Simulation summary

O substituting for N at the Σ3 (112)[1-10] symmetric tilt grain boundary in rock-salt TiN, substituting on the most compressed N site, one solute atom per 0.88 nm²
functional: r2SCAN meta-GGA
remark: not checked against measurements
segregation energy relative to a substitutional site in bulk TiN (negative = favorable segregation): 0.15 eV